Simulation summary

Task: estimate the r²SCAN+rVV10 result for a top Y atom (originally bonded to 3 O and 3 F) carrying 1 Cl (the surface has 1 F fewer) on fluorinated bixbyite Y2O3(111), with 3.1 F per nm² (1.94 nm² cell).
Answer: net Bader charge on the Y atom 2.22 e, distance the Y atom is displaced outwards -0.01 Å, shortest yttrium–surface bond length 2.16 Å and number of surface bonds retained by the Y atom 5

Task: estimate the r²SCAN+rVV10 result for a top Y atom (originally bonded to 8 F) carrying 1 hfac (the surface has 1 F fewer) on YF3(010) (in-plane supercell area: 1.66 nm2).
Answer: net Bader charge on the Y atom 2.42 e, total Bader charge on the ligands -0.79 e, distance the Y atom is displaced outwards 0.09 Å, shortest yttrium–surface bond length 2.25 Å and number of surface bonds retained by the Y atom 7